Formula	Case	Method	Remark	Mean phonon-defect scattering rate from the mass change alone (2 THz) [ns⁻¹]	Mean phonon-defect scattering rate from the mass change alone (3 THz) [ns⁻¹]	Mean phonon-defect scattering rate from the mass change alone (4 THz) [ns⁻¹]	Mean phonon-defect scattering rate from the mass change alone (6 THz) [ns⁻¹]	Mean phonon-defect scattering rate from the mass change alone (8 THz) [ns⁻¹]	Mean phonon-defect scattering rate from the mass change alone (12 THz) [ns⁻¹]
4H-SiC	Hf atom occupying a C lattice site, polytype 4H, h site, charge q = +2, relaxed off-site into a configuration resembling Hf_i–V_C, free-carrier scattering omitted, defect density 1e20/cm³	PBEsol (partly with r2SCAN force constants) + T-matrix and Boltzmann transport	the same calculation in r2SCAN missed its lab check on dopants that give free carriers; from a small supercell, whose images affect the defect strongly	4.8	64	730	110	62	88